First-principles data

| Formula | Symmetry | Functional | Reflectance (450 nm) [%] | Reflectance (550 nm) [%] | Reflectance (633 nm) [%] | Reflectance (650 nm) [%] |
|---|---|---|---|---|---|---|
| Ca₃ScMg₄ | P4/mmm | r2SCAN | 53 | 54 | 57 | 58 |
| CaPb2As2 | R-3m | r2SCAN+rVV10 | 49 | 45 | 42 | 42 |
| La₂Pt₄GaSn₃ | P-4m2 | r2SCAN | 38 | 48 | 50 | 53 |
| BaGa₇ | C2/m | r2SCAN | 68 | 69 | 69 | 69 |